First-principles data

Within DFT (r2SCAN), MnCo3B4 (Pm) (no spin) is found to have an average volume per atom of 7.7 Å³/atom. Within HSEsol, Bi3TlO4Cl2 (P4/mmm) is found to have an average volume per atom of 19.0 Å³/atom.